Calculated properties

compound & symmetry & case & functional & remark & result \\
\hline
Zn4Cd3MgSe8 & P3m1 & - & PBE & - & hole conductivity effective mass (directional harmonic mean) 0.255 m_e; alloy formation enthalpy from the P3m1 parent compounds CdZnSe2 and MgZnSe2 0.132 meV/atom \\
ZrHfCs4IBr11 & Cm & - & r²SCAN & - & hole conductivity effective mass (directional harmonic mean) 1.099 m_e \\
Ag2NaLiO2 & C2/c & - & PBE & - & hole conductivity effective mass (directional harmonic mean) 0.686 m_e; Voigt–Reuss–Hill shear modulus 16.99 GPa; isotropic Young's modulus in the Voigt–Reuss–Hill (VRH) scheme 46.10 GPa; ω_max(Γ) of the simulation cell 501.6 cm⁻¹; Poisson's ratio νH in the Hill approximation 0.356; isotropic aggregate VP 3.829 km/s \\
AgLa3GeS7 & P63 & - & r²SCAN & - & hole conductivity effective mass (directional harmonic mean) 1.119 m_e \\
SnO (tin(II) oxide) & Pmn21 & freestanding sheet, 2L & LDA & doubtful: this method may have relaxed the cell to another structure than the given one & hole conductivity effective mass (directional harmonic mean) 3.810 m_e \\
Ga5AlP3As3 & Cm & - & PBEsol & - & hole conductivity effective mass (directional harmonic mean) 0.172 m_e; Voigt–Reuss–Hill shear modulus 46.85 GPa; isotropic Young's modulus in the Voigt–Reuss–Hill (VRH) scheme 116.8 GPa; ω_max(Γ) of the simulation cell 419.4 cm⁻¹; alloy formation enthalpy from the R3m parent compounds Al2PAs and Ga2PAs 4.932 meV/atom; Poisson's ratio νH in the Hill approximation 0.247 \\
r-boron nitride & R3m & freestanding sheet, 4L & non-SCC DFTB+LJ (tight binding) & - & hole conductivity effective mass (directional harmonic mean) 0.657 m_e \\
B2GaAl2P5 & R3m & - & r2SCAN+rVV10 & - & hole conductivity effective mass (directional harmonic mean) 0.324 m_e \\
GaIn2AlN4 & Cm & - & PBEsol & - & hole conductivity effective mass (directional harmonic mean) 0.249 m_e \\
Sn3HfSe3S5 & Cm & - & PBE & - & hole conductivity effective mass (directional harmonic mean) 0.430 m_e \\
Mg4Se3Te & Cm & - & PBEsol & doubtful & hole conductivity effective mass (directional harmonic mean) 0.679 m_e \\
Al5SbPAs3 & Cm & - & r²SCAN & - & hole conductivity effective mass (directional harmonic mean) 0.364 m_e \\
GaAlNi2Na4F14 & C2/m & - & optB88-vdW & not the ground state; doubtful & hole conductivity effective mass (directional harmonic mean) 7.888 m_e \\
Cs3BiSbBr9 & P3m1 & - & PW91 & - & hole conductivity effective mass (directional harmonic mean) 1.404 m_e \\
thallium monofluoride-I & - & - & PBE & doubtful & hole conductivity effective mass (directional harmonic mean) 0.929 m_e \\
Y2In5ScN8 & Pm & - & mBJ & doubtful & hole conductivity effective mass (directional harmonic mean) 0.680 m_e \\
Ca12N4AsP3 & Pm & - & PBE & - & hole conductivity effective mass (directional harmonic mean) 0.387 m_e; alloy formation enthalpy from the Pnma parent compounds Ca3NAs and Ca3NP 1.825 meV/atom \\
CdCl2 (cadmium dichloride) & P-4m2 & freestanding sheet, thickness 1 layer & LDA & doubtful & hole conductivity effective mass (directional harmonic mean) 1.443 m_e \\
B-ditantalum pentoxide & - & - & r²SCAN & - & hole conductivity effective mass (directional harmonic mean) 3.723 m_e \\
Y2InAlO6 & R3 & - & LDA & doubtful & hole conductivity effective mass (directional harmonic mean) 2.102 m_e \\
NbTaY2O8 & C222 & - & PBE & doubtful & hole conductivity effective mass (directional harmonic mean) 2.888 m_e \\
RuTiO3 & R3c & - & LDA & - & hole conductivity effective mass (directional harmonic mean) 0.744 m_e \\
Ge2SiCN4O2 & P1 & - & r²SCAN & - & hole conductivity effective mass (directional harmonic mean) 1.624 m_e \\
In2SeS & R3m & freestanding sheet, 3L & rVV10 & - & hole conductivity effective mass (directional harmonic mean) 1.885 m_e \\